According to rev-vdW-DF2, Al(C2H5)I2 adsorbed on Al-terminated Al3Ta(110) (remark: this method missed its lab check) has an adsorption energy E_ads (negative = bound) of -2.26 eV and a reaction energy to form it from solid aluminum and gaseous CH4, HI and H2 of -2.79 eV.